First-principles data

1. Pb3Ti2O7 [Cmc21]: r2SCAN+rVV10 computed smallest valence-to-conduction band separation at the same k-point 2.74 eV
2. KAgSe [#129]: HSE06 hybrid DFT computed smallest valence-to-conduction band separation at the same k-point 1.37 eV, mass density 4.72 g/cc, decomposition energy ΔE_d (compound minus competing phases) 25 meV atom⁻¹; vs experimental value: density = 4.84 g/cm³ (PbFCl type, X-ray density, X-ray diffraction)